Within BLYP, neutral V_Zr (next to 4 N and 2 O) in Zr5N5O2 (space group C2/m) (relative to the pure elements, supercell of 36 atoms) (remark: doubtful: it includes the strain energy of another functional's geometry) is found to have a formation energy of 6.2 eV.
Neutral V_Ru (next to 8 Ru and 4 W) in intermetallic W2Ru5Ir (space group I4/mmm) (relative to the pure elements, supercell of 32 atoms) was studied in r²SCAN, where its formation energy equals 2.9 eV.
Within LDA, intermetallic Nb4Sn3 (space group I4/mmm) is found to have a density of states within about 0.2 eV of the Fermi level of 0.657 states/eV per atom.
Within PET-MAD-S 1.6 (machine-learned potential), Pt10SeS7 (space group P1) is found to have a shear modulus (Hill average) of 62.57 GPa, a Young's modulus (Hill average) of 164.7 GPa, a highest zone-centre vibration of the computed cell of 374.1 cm⁻¹, an energy of mixing from Pt5Se4 and Pt5S4 in the P21/c structure of 2.817 meV/atom, a Poisson's ratio (Hill average) of 0.316 and a longitudinal speed of sound in a polycrystal of 4.378 km/s.